DFT results

| Formula | System | Functional | Remark | Minimum segregation energy over all sites, relative to a substitutional site in bulk NiSi (negative if bound) [eV] |
|---|---|---|---|---|
| Al on the Ni site at the (011) twin boundary in MnP-type NiSi | Γ = 1/0.66 atoms/nm² | DFT-r2SCAN | not checked against measurements | -0.68 |